Sr2NiAg [P63/mmc, No. 194] by DFT-r2SCAN → density 4.309 g/cm³, mean distance to the nearest neighbour 2.887 Å, lattice constant a 4.408 Å, mean distance from the Ag site to its 3 nearest neighbours 2.545 Å
Ga3PAsSb [P3m1, No. 156], P3m1 configuration, 17% heteroatomic pairs by DFT-r2SCAN → density 5.066 g/cm³, mean distance to the nearest neighbour 2.445 Å, lattice constant a 4.070 Å, lattice constant c 39.92 Å